First-principles data

## (10-17)-oriented PbSnO3 surface (space group R-3)
r2SCAN+rVV10 results
surface energy: 0.17 J/m²

## ordered Ge0.25Si0.75O2 (space group Immm)
r2SCAN, quasi-harmonic to first order results
mean linear thermal expansion at 300 K by r2SCAN: 4.8 10⁻⁶/K
mean linear thermal expansion from 300 to 1000 K by r2SCAN: 6.7 10⁻⁶/K
mean Grüneisen parameter at 300 K by r2SCAN: 1.34
thermal pressure coefficient at 300 K by r2SCAN: 3.96 MPa/K
thermal expansion along a at 300 K by r2SCAN: 1.6 10⁻⁶/K
thermal expansion along b at 300 K by r2SCAN: 7.3 10⁻⁶/K

## Cd5OS4 (space group I-4)
DFT-HSE06 results
calculated band gap: 1.72 eV

## petzite Ag3AuTe2
r2SCAN+rVV10 results
density: 9.25 g/cm³
energy above competing phases: 2 meV/atom
cohesive energy: 3.13 eV/atom
experimental value: density 9.1 g/cm³ (petzite)

## (10-11)-oriented CaSnTeO6 surface (space group P312)
DFT-r2SCAN results
remark: may be polar
surface energy: 1.18 J/m²

## RbCu2TaSe4 (space group Ama2)
r2SCAN+rVV10 results
bulk modulus: 26 GPa

## Ga3SiCN3 (space group P3m1)
r2SCAN+rVV10 results
energy of formation: -0.62 eV per atom

## Zr6C3O2 (space group C2/m)
DFT-r2SCAN results
bulk modulus: 192 GPa

## iridarsenite (IrAs2) (space group P21/c)
DFT-r2SCAN results
density: 10.73 g/cm³
energy above competing phases: -115 meV/atom
cohesive energy: 4.84 eV/atom
experimental value: density 10.9 g/cm³ (iridarsenite, calculated from X-ray cell)

## Sc3GeTe2 (space group R-3m)
DFT-r2SCAN results
volume: 24.2 Å³ per atom

## Y2SiTe (space group I41/amd)
r2SCAN+rVV10 results
bulk modulus: 66 GPa

## BiScO3 (space group R3c)
DFT-HSE06 results
energy of formation: -2.39 eV per atom

## Ge4Se3S (space group Pmn21)
G0W0 from r2SCAN results
lifetime of electrons 15 eV above the conduction bottom by G0W0: 0.40 fs

## LiLaW2O8 (space group P-1)
r2SCANh results
net moment: 0.00 μB per atom

## GaGeI (space group Cmcm)
r2SCAN+rVV10 results
bulk modulus: 26 GPa

## Y2Sc3Rh2 (space group C2/c)
r2SCAN, with independent particles results
film's extinction coefficient k at 193 nm: 1.81
film's refractive index n at 193 nm: 1.13
thickness for an optical density of 3 at 193 nm: 62 nm

## Ba5SbI4 (space group I4/m)
DFT-r2SCAN results
density: 5.04 g/cm³
energy above competing phases: 11 meV/atom
cohesive energy: 3.39 eV/atom
states at Fermi level: 0.55 per eV per atom

## SrGeOSe2 (space group P212121)
r2SCAN+rVV10 results
lattice thermal conductivity in its best direction at 300 K by the Boltzmann equation in r2SCAN: 1.26 W/(m K)

## defect chalcopyrite ZnGa2Se4
r2SCAN+rVV10 results
density: 5.21 g/cm³
energy above competing phases: -28 meV/atom
cohesive energy: 3.41 eV/atom
experimental value: density 5.21 g/cm³ (defect chalcopyrite, structure assignment uncertain)

## Ca5Ga2As6 (space group Pbam)
r2SCAN+rVV10 results
lattice thermal conductivity in its best direction at 300 K by the Boltzmann equation in r2SCAN: 4.11 W/(m K)

## Ca3Al2O6 (space group R-3)
DFT-HSE06 results
calculated least direct gap: 5.25 eV

## Y2CS (space group R-3m)
r2SCAN+rVV10 results
free path beyond which half of the heat is carried at 300 K by the Boltzmann equation in r2SCAN: 35.2 nm
share of the heat-carrying phonons' scattering that is by four-phonon collisions at 300 K by the Boltzmann equation in r2SCAN: 5.2 %

## ZrGe2 (space group Cmcm)
DFT-r2SCAN results
density: 7.17 g/cm³
energy above competing phases: -43 meV/atom
cohesive energy: 5.11 eV/atom
states at Fermi level: 0.26 per eV per atom

## BaCuScTe3 (space group Cmcm)
Boltzmann equation in r2SCAN+rVV10 results
share of the lattice thermal conductivity that is tunnelling between modes at 300 K by the Boltzmann equation in r2SCAN: 7.33 %
ratio of the best direction's lattice thermal conductivity to the worst's at 300 K by the Boltzmann equation in r2SCAN: 2.40
lattice thermal conductivity in its worst direction at 300 K by the Boltzmann equation in r2SCAN: 1.21 W/(m K)
mean width of the phonons, as a share of their frequency, at 300 K by the Boltzmann equation in r2SCAN: 2.67 %
mean lattice thermal conductivity at 300 K by the Boltzmann equation in r2SCAN: 1.93 W/(m K)

## (10-12)-oriented ScHf2N3 surface (space group P-3m1)
DFT-r2SCAN results
work function: 1.93 eV

## Y4AsS3 (space group Pm-3m)
DFT-r2SCAN results
energy of formation: -2.17 eV per atom

## InF3 (space group R-3c), temperature: 300
Boltzmann equation in PET-MAD, on a structure that the potential relaxed and DFT didn't results
share of the lattice thermal conductivity that is tunnelling between modes at 300 K by the Boltzmann equation in a learned potential: 7.56 %
share of the heat-carrying phonons' scattering that is by four-phonon collisions at 300 K by the Boltzmann equation in a learned potential: 16.9 %
free path beyond which half of the heat is carried at 300 K by the Boltzmann equation in a learned potential: 13.4 nm
lattice thermal conductivity along a at 300 K by the Boltzmann equation in a learned potential: 3.75 W/(m K)
lattice thermal conductivity along b at 300 K by the Boltzmann equation in a learned potential: 3.75 W/(m K)
lattice thermal conductivity along c at 300 K by the Boltzmann equation in a learned potential: 6.86 W/(m K)

## Ho5NiPb3 (space group P63/mcm), wavelength: 300, thickness: 10
PBEsol, for the best-conducting or the mean polarisation results
remark: above a zero of ε1 at 0.92 eV that is too damped to count
energy of the lowest plasmon for the best-conducting or the mean polarisation: 13.30 eV

## Nb6GeC3 (space group P21/m)
DFT-r2SCAN results
width of the hyperbolic range of photon energy: 0.00 eV
chroma C*: 4
lightness L*: 78
redness a*: 1
yellowness b*: 3
least plasma energy over polarisations: 1.96 eV

## Zr5In4Al (space group P4/mmm)
DFT-r2SCAN results
mean ε2 of the transitions between bands from 800 to 2500 nm: 21.5
mean absorption of a small sphere in water from 700 to 1350 nm: 6.7 μm² per μm³
mean absorption of a small sphere in water from 400 to 700 nm: 14.0 μm² per μm³

## Mg5Ga2 (space group Ibam)
isotropic Eliashberg theory in r2SCAN results
superconducting temperature by isotropic Eliashberg theory: 0.3 K

## (10-12)-oriented hexagonal TaSi2 surface
r2SCAN+rVV10 results
work function: 4.92 eV
experimental value: TaSi2 (P6222): work function 4.71 eV (298 K)